First-principles data

NiAs-type SnCu (P63/mmc) by PBE+SOC (remark: doubtful) => mean magnitude of the group velocity on the Fermi surface 8.946 10⁵ m/s
cubic ReO3 (Pm-3m), +2.4% biaxial strain in the (001) plane by DFT (PBE) => mean magnitude of the group velocity on the Fermi surface 8.321 10⁵ m/s, strain-induced change in total energy 30.29 meV per atom, ⟨σ∥⟩ (tension positive) 14.08 GPa
RhGa3 (Pm-3m) by DFT (PBE) (remark: doubtful) => mean magnitude of the group velocity on the Fermi surface 4.548 10⁵ m/s
trinickel silicide (Pm-3m), [111] axis strained uniaxially by +0.8% by DFT (PBE) => mean magnitude of the group velocity on the Fermi surface 1.613 10⁵ m/s, strain-induced change in total energy 0.681 meV per atom, applied uniaxial stress (σ > 0 for tension) 2.522 GPa
Ti2Cd (I4/mmm) by DFT (PBEsol) (remark: doubtful) => mean magnitude of the group velocity on the Fermi surface 2.475 10⁵ m/s
Ti2CuGa (P4/mmm), on the lattice of Ti2CuAl by DFT (PBE) (remark: doubtful) => mean magnitude of the group velocity on the Fermi surface 2.645 10⁵ m/s
L11 PtCu, [0001] axis strained uniaxially by +3% by DFT (PBE) => mean magnitude of the group velocity on the Fermi surface 7.655 10⁵ m/s, strain-induced change in total energy 8.261 meV per atom
IrCuAl2 (P-6m2) by DFT (PBEsol) (remark: doubtful) => mean magnitude of the group velocity on the Fermi surface 4.810 10⁵ m/s
B19 MoPt by DFT (PBEsol) => mean magnitude of the group velocity on the Fermi surface 3.778 10⁵ m/s, G_VRH 157.3 GPa, Hill-averaged Young's modulus 403.1 GPa, Poisson's ratio from the Hill-averaged bulk and shear moduli 0.281, longitudinal sound velocity vl (polycrystalline) 5.639 km s⁻¹, polycrystalline shear wave velocity 3.112 km s⁻¹
β-PdCu by DFT (r2SCAN) => mean magnitude of the group velocity on the Fermi surface 4.346 10⁵ m/s, direction-averaged Drude plasma frequency 5.939 eV, ⟨ρλ⟩ (orientational average) 9.928 10⁻¹⁶ Ω m²
NbTaMo2 (Cmmm) by DFT (r2SCAN) (remark: doubtful) => mean magnitude of the group velocity on the Fermi surface 6.126 10⁵ m/s
AlCu (Pmma) by DFT (PBE) (remark: doubtful) => mean magnitude of the group velocity on the Fermi surface 7.554 10⁵ m/s
hcp magnesium, biaxially strained by +4.5% in the (10-10) plane, cell otherwise fixed by DFT (PBE) (remark: doubtful) => mean magnitude of the group velocity on the Fermi surface 9.885 10⁵ m/s, strain-induced change in total energy 19.47 meV per atom
fcc calcium, under 1.5 GPa pressure by r2SCAN+D3(BJ) => mean magnitude of the group velocity on the Fermi surface 4.186 10⁵ m/s
TaWMo2 (Fm-3m) by DFT (LDA) (remark: doubtful) => mean magnitude of the group velocity on the Fermi surface 7.252 10⁵ m/s
CsCl-type ScCu by DFT (PBE) (remark: doubtful) => mean magnitude of the group velocity on the Fermi surface 4.993 10⁵ m/s
HfTaN2 (P-6m2) by DFT (LDA) (remark: doubtful) => mean magnitude of the group velocity on the Fermi surface 5.029 10⁵ m/s
tin monosulfide (P42/mmc), constrained to the PtS lattice by DFT (PBE) (remark: doubtful) => mean magnitude of the group velocity on the Fermi surface 5.344 10⁵ m/s
MoWC2 (P-3m1) by DFT (PBE) (remark: doubtful) => mean magnitude of the group velocity on the Fermi surface 3.588 10⁵ m/s
MgCuO2 (P-4m2) by DFT (PBEsol) => mean magnitude of the group velocity on the Fermi surface 1.611 10⁵ m/s, G_VRH 41.78 GPa, Hill-averaged Young's modulus 112.7 GPa, single-crystal elastic constant C11 262.2 GPa, single-crystal elastic constant C12 185.0 GPa, single-crystal elastic constant C13 92.29 GPa
TiRuAgCu (I-4m2) by DFT (PBEsol) => mean magnitude of the group velocity on the Fermi surface 3.020 10⁵ m/s, G_VRH 59.57 GPa, Hill-averaged Young's modulus 161.5 GPa, single-crystal elastic constant C11 238.9 GPa, single-crystal elastic constant C12 215.8 GPa, single-crystal elastic constant C13 130.2 GPa
RhIn3 (Pm-3m) by DFT (PBEsol) => mean magnitude of the group velocity on the Fermi surface 4.909 10⁵ m/s
TiTaAg2 (P-6m2) by DFT (LDA) (remark: doubtful) => mean magnitude of the group velocity on the Fermi surface 2.902 10⁵ m/s
B11 TiAg (P4/nmm), -1.5% equibiaxial strain in (001) by revPBE (remark: doubtful) => mean magnitude of the group velocity on the Fermi surface 2.530 10⁵ m/s, strain-induced change in total energy 3.055 meV per atom
InGaSb2 (P4/mmm) by DFT (PBE) (remark: doubtful) => mean magnitude of the group velocity on the Fermi surface 8.307 10⁵ m/s
hafnium dibromide (Fm-3m) by DFT (r2SCAN) (remark: doubtful) => mean magnitude of the group velocity on the Fermi surface 1.995 10⁵ m/s
Ag3Sb (P-3m1) by DFT (r2SCAN) (remark: doubtful) => mean magnitude of the group velocity on the Fermi surface 11.55 10⁵ m/s
CsCl-type ZrRu, -3% equibiaxial strain in (001) by DFT (PBE) (remark: doubtful) => mean magnitude of the group velocity on the Fermi surface 5.940 10⁵ m/s
Au2CuIn (P3m1), constrained to the Au2AgIn lattice by DFT (PBE) => mean magnitude of the group velocity on the Fermi surface 9.650 10⁵ m/s
hcp rhenium by revPBE (remark: doubtful) => mean magnitude of the group velocity on the Fermi surface 5.157 10⁵ m/s
L12 LuPt3 (Pm-3m) by DFT (PBEsol) (remark: doubtful) => mean magnitude of the group velocity on the Fermi surface 3.967 10⁵ m/s
beta-brass (CuZn), under 12 GPa pressure by DFT (PBEsol) => mean magnitude of the group velocity on the Fermi surface 13.66 10⁵ m/s, direction-averaged Drude plasma frequency 9.990 eV, ⟨ρλ⟩ (orientational average) 6.777 10⁻¹⁶ Ω m²